Task: estimate the r²SCAN+D3(BJ) result for ZrSeS (P2/m).
Answer: formation enthalpy -1.7 eV/atom

Q: What does PET-OMat-S+D3(BJ) (machine-learned potential) give for RbAlAs (C2/m)?
A: The average volume per atom is 27 A^3/atom.

Q: What does rVV10 give for UAs2O6 (C2/m)?
A: The average volume per atom is 14 A^3/atom.

Task: estimate the SevenNet-0 (machine-learned potential) result for GeSiTaV2Zr (P4mm) (1 + 1 superlattice).
Answer: formation enthalpy -0.6 eV/atom

Q: What does PET-OMat-S (machine-learned potential) give for Ti4MnCr (Cmme) (2 + 2 superlattice)?
A: The VRH shear modulus G is 23.08 GPa, the VRH-averaged elastic modulus E is 65.21 GPa, the Voigt-Reuss-Hill Poisson ratio ν_VRH is 0.413, the longitudinal wave velocity of the polycrystalline aggregate is 5.295 km s⁻¹, the polycrystalline shear wave velocity is 2.041 km s⁻¹ and the Debye temperature from elastic wave velocities is 280.0 K.

Q: What does HSE06 give for B4NbTa (P6/mmm) (1 + 1 superlattice)?
A: The average DOS within approximately ±0.4 eV of the Fermi level is 0.282 states/eV per atom, the VRH shear modulus G is 229.0 GPa, the VRH-averaged elastic modulus E is 553.5 GPa, the c11 is 654.3 GPa, the c13 is 195.0 GPa and the c33 is 503.2 GPa.

Q: What does HSE06 give for As2HgP2Zn (P222_1) (2 + 2 superlattice)?
A: The computed band gap E_g is 0.3 eV.

Task: estimate the LDA result for CoCu2Ni (Imm2).
Answer: magnetic moment 0.5 μB per atom

Q: What does PET-OMat-S (machine-learned potential) give for A15 AlV3?
A: The average volume per atom is 14 A^3/atom.

Task: estimate the r2SCAN result for Ge2NiPdPt2 (P3m1).
Answer: formation enthalpy -0.4 eV/atom

Q: What does PBEsol give for L12 Pt3Ti (remark: doubtful: the average over energy may be far from the value at the Fermi level itself, and can even change the other way)?
A: The average DOS within approximately ±0.4 eV of the Fermi level is 0.765 states/eV per atom.

Q: What does HSE06 give for Ir3Nb2Ru3 (P-3m1) (2 + 2 superlattice) (remark: doubtful: it includes the strain energy of another functional's geometry)?
A: The formation enthalpy is -0.5 eV/atom.

Task: estimate the MS-B86bl result for CNbTi (P3m1) (3 + 3 superlattice) (remark: doubtful: it includes the strain energy of another functional's geometry).
Answer: formation enthalpy -0.6 eV/atom

Q: What does PBEsol give for BPdPt (P2/m) (2 + 2 superlattice)?
A: The average DOS within approximately ±0.4 eV of the Fermi level is 0.274 states/eV per atom, the VRH shear modulus G is 49.00 GPa, the VRH-averaged elastic modulus E is 136.9 GPa, the Voigt-Reuss-Hill Poisson ratio ν_VRH is 0.397, the longitudinal wave velocity of the polycrystalline aggregate is 4.578 km s⁻¹ and the polycrystalline shear wave velocity is 1.895 km s⁻¹.

Q: What does vdW-DF3-opt2 give for Co2CuO4Pt (P2/c) (2 + 2 superlattice)?
A: The average volume per atom is 10 A^3/atom.

Task: estimate the HSE06 result for beta-CCuNS (P6_3mc).
Answer: average electron effective mass 0.79 mₑ